Formula; Space group; Functional; Result
BaCeI₂Br₂; C2/c; r²SCAN+U; "electric field gradient Vzz at Ba 3.63 ×10²¹ V/m²; EFG asymmetry parameter η at the Ba site 0.93; modulus of the barium nuclear quadrupole coupling e²Qq/h 20.7 MHz; highest Ba NQR frequency 11.8 MHz; electric field gradient Vzz at I 9.00 ×10²¹ V/m²; EFG asymmetry parameter η at the I site 0.28"
Ba₅Ge₂; C2/c; r2SCAN; "electric field gradient Vzz at Ge 3.48 ×10²¹ V/m²; EFG asymmetry parameter η at the Ge site 0.20; modulus of the germanium nuclear quadrupole coupling e²Qq/h 16.5 MHz; highest Ge NQR frequency 2.74 MHz"
Tl3Re2OBr10; I4/mmm; r²SCAN+rVV10; "electric field gradient Vzz at Re 25.6 ×10²¹ V/m²; EFG asymmetry parameter η at the Re site 0.44; modulus of the rhenium nuclear quadrupole coupling e²Qq/h 1199 MHz; highest Re NQR frequency 347 MHz; electric field gradient Vzz at O -3.66 ×10²¹ V/m²; EFG asymmetry parameter η at the O site 0.14"
VMo₂CoP₄; P3̄m1; r2SCAN; "electric field gradient Vzz at V -1.54 ×10²¹ V/m²; EFG asymmetry parameter η at the V site 0.10; modulus of the vanadium nuclear quadrupole coupling e²Qq/h 1.94 MHz; highest V NQR frequency 0.415 MHz; electric field gradient Vzz at Mo -3.99 ×10²¹ V/m²; EFG asymmetry parameter η at the Mo site 0.01"
Ba₃LaRh₂O₉; P3̄m1; r2SCAN; "electric field gradient Vzz at La -6.73 ×10²¹ V/m²; EFG asymmetry parameter η at the La site 0.00; modulus of the lanthanum nuclear quadrupole coupling e²Qq/h 33.5 MHz; highest La NQR frequency 7.19 MHz; electric field gradient Vzz at Rh -1.51 ×10²¹ V/m²; EFG asymmetry parameter η at the Rh site 0.00"
Ba₂Sr₆Pt; Fm3̄m; r2SCAN; "electric field gradient Vzz at Ba 0.00 ×10²¹ V/m²; electric field gradient Vzz at Sr -3.94 ×10²¹ V/m²; EFG asymmetry parameter η at the Sr site 0.00; modulus of the strontium nuclear quadrupole coupling e²Qq/h 29.0 MHz; highest Sr NQR frequency 4.84 MHz; electric field gradient Vzz at Pt 0.00 ×10²¹ V/m²"
Ga₂S₃ (digallium trisulfide); P6₁22; r2SCAN; "electric field gradient Vzz at Ga -5.75 ×10²¹ V/m²; EFG asymmetry parameter η at the Ga site 0.66; modulus of the gallium nuclear quadrupole coupling e²Qq/h 23.8 MHz; highest Ga NQR frequency 12.7 MHz"
Sn₅TeSe₅; C2/m; r²SCAN+rVV10; "electric field gradient Vzz at Te -12.7 ×10²¹ V/m²; EFG asymmetry parameter η at the Te site 0.72"